{"formula": "Ga-doped MgZnO2 (Pmc2₁), 12.5% Ga_Zn, 2.6×10²¹ cm⁻³", "case": "atomically ordered alloy, neutral dopants on a regular lattice, r2SCAN cell of the dopant-free crystal, SOC off", "xc": "r2SCAN", "remark": "the same calculation in HSE06 missed its lab check", "conductivity effective mass along a for the undoped host with rigid bands filled to the same electron concentration [m_e]": 0.591, "m*_opt along b (rigid-band model of the undoped host at the same electron density) [m_e]": 0.612, "free-carrier optical mass for light polarised along c (rigid-band host, equal electron concentration) [m_e]": 0.599}
{"formula": "Nb_Zn-doped MgZnO2 (Pmc2_1, 3.12% of Zn sites, 6.6×10^20 cm^-3)", "case": "atomically ordered alloy, neutral dopants on a regular lattice, r2SCAN cell of the dopant-free crystal, SOC off", "xc": "r2SCAN", "remark": "the same calculation in HSE06 missed its lab check", "conductivity effective mass along a for the undoped host with rigid bands filled to the same electron concentration [m_e]": 0.429, "m*_opt along b (rigid-band model of the undoped host at the same electron density) [m_e]": 0.448, "free-carrier optical mass for light polarised along c (rigid-band host, equal electron concentration) [m_e]": 0.439}